Calculated properties

Q: What does DFT-PBEsol give for orthorhombic Ge3Ni2PdTaTi2 (Amm2, orthorhombic)?
A: The average distance from Ni to its 4 nearest neighbors is 2.385 angstrom.